Simulation summary

- ThRh4B4 [P42/nmc], Ba substituting for Th, 1 in 4: HSE06 hybrid DFT substitution energy 3.4 eV
- Ta$_{2}$CoAl$_{3}$ [R$\bar{3}$m, rhombohedral], Ti substituting for Ta (Ti$_{\mathrm{Ta}}$), 1 in every 8 substituted: GGA-PBEsol substitution energy 0.0 eV